Simulation summary

Q: What does optB86b-vdW give for Nb4Mo3Ni [Pmmm, no. 47] (remark: doubtful: it includes the strain energy of another functional's geometry)?
A: The enthalpy of formation is -0.09 eV/atom.

Task: estimate the PBEsol result for TaTiGe [Fmmm, no. 69].
Answer: enthalpy of formation -0.52 eV/atom

Task: estimate the PBEsol result for Sr3In2O5Se [P4/mmm, no. 123].
Answer: enthalpy of formation -2.10 eV/atom

Q: What does r²SCAN+rVV10+SOC give for AgSbSn2 [P4/mmm, no. 123]?
A: The enthalpy of formation is 0.21 eV/atom.

Q: What does SevenNet-l3i5 (machine-learned potential) give for Rb2PtSe2 [Immm, no. 71]?
A: The enthalpy of formation is -0.91 eV/atom.

Task: estimate the LAK result for FeCuP [P4/nmm, no. 129] (remark: doubtful: it includes the strain energy of another functional's geometry).
Answer: enthalpy of formation 0.04 eV/atom

Task: estimate the PBEsol result for HfZr3Pt2 [P4mm, no. 99].
Answer: enthalpy of formation -0.74 eV/atom

Q: What does HSE06 give for La2O3 [R-3, no. 148] (remark: doubtful: it includes the strain energy of another functional's geometry)?
A: The enthalpy of formation is -3.50 eV/atom.
Experimentally, La2O3 (A-type (hexagonal), P-3m1) has a formation enthalpy of -1793 kJ/mol (298.15 K, combustion calorimetry).

Q: What does optB88-vdW give for ZnZrO3 [Pnma, no. 62] (remark: doubtful: it includes the strain energy of another functional's geometry)?
A: The enthalpy of formation is -2.96 eV/atom.

Task: estimate the PBEsol result for FeCo2Pt6Ni3 [C2/m, no. 12].
Answer: enthalpy of formation -0.11 eV/atom

Q: What does r²SCAN+SOC give for Cs3RbBr8 [Cm, no. 8]?
A: The enthalpy of formation is -1.50 eV/atom.

Task: estimate the PBEsol result for TaMo3 [Fm-3m, no. 225].
Answer: enthalpy of formation -0.12 eV/atom

Task: estimate the LAK result for MgYAgCu [F-43m, no. 216].
Answer: enthalpy of formation -0.16 eV/atom

Q: What does PBEsol give for β-SbO2?
A: The enthalpy of formation is -1.41 eV/atom.
In the lab, Sb2O4 (phase not stated) shows a formation enthalpy of -213 kcal/mol, or -1.539 eV/atom (298 K).

Q: What does r2SCAN give for BaCaAuSb [F-43m]?
A: The enthalpy of formation is -1.02 eV/atom.

Task: estimate the LDA result for Ti3In [P4/mmm, no. 123].
Answer: enthalpy of formation -0.14 eV/atom

Task: estimate the RPA@r²SCAN result for MgCu2Se2 [P-3m1].
Answer: enthalpy of formation -0.71 eV/atom

Task: estimate the SCAN+rVV10 result for ZrPtGe [P-62m] (remark: doubtful: it includes the strain energy of another functional's geometry).
Answer: enthalpy of formation -1.18 eV/atom

Task: estimate the SevenNet-l3i5 (machine-learned potential) result for Hf2Ni2GaSb [I-42d, no. 122].
Answer: enthalpy of formation -0.65 eV/atom

Task: estimate the PBEsol result for Be2Zn [Fd-3m, no. 227].
Answer: enthalpy of formation 0.05 eV/atom

Q: What does rMS-RPBEl give for AgCd2InSe2S2 [Fmm2]?
A: The enthalpy of formation is -0.45 eV/atom.

Task: estimate the HSE06 result for Nb2Mo2CN3 [P3m1, no. 156] (remark: doubtful: it includes the strain energy of another functional's geometry).
Answer: enthalpy of formation -0.65 eV/atom

Task: estimate the WC result for CoPtB2 [Amm2, no. 38] (remark: doubtful: it includes the strain energy of another functional's geometry).
Answer: enthalpy of formation -0.13 eV/atom

Task: estimate the PBEsol result for CaPd2Ga3 [P6/mmm, no. 191].
Answer: enthalpy of formation -0.67 eV/atom

Q: What does HSE06 give for HfZrSn2Se8 [I-4m2, no. 119]?
A: The enthalpy of formation is -0.76 eV/atom.

Task: estimate the LDA result for Li12Sb3As [Pm-3m, no. 221] (remark: doubtful: it includes the strain energy of another functional's geometry).
Answer: enthalpy of formation -0.72 eV/atom

Q: What does PBEsol give for ZrGe [Fm-3m, no. 225]?
A: The enthalpy of formation is -0.81 eV/atom.

Q: What does r2SCAN give for Ga3AlN3As [P3m1, no. 156]?
A: The enthalpy of formation is -0.49 eV/atom.

Q: What does HSE06 give for YIrRh2C [P4/mmm, no. 123] (remark: doubtful: it includes the strain energy of another functional's geometry)?
A: The enthalpy of formation is -0.64 eV/atom.

Task: estimate the HSE06 result for ScInCdSe3 [Cmcm, no. 63].
Answer: enthalpy of formation -1.06 eV/atom

Q: What does PBEsol give for KAg3SnSe4 [P-43m]?
A: The enthalpy of formation is -0.26 eV/atom.

Q: What does HSE06 give for BaAl2Te4 [I422, no. 97]?
A: The enthalpy of formation is -1.07 eV/atom.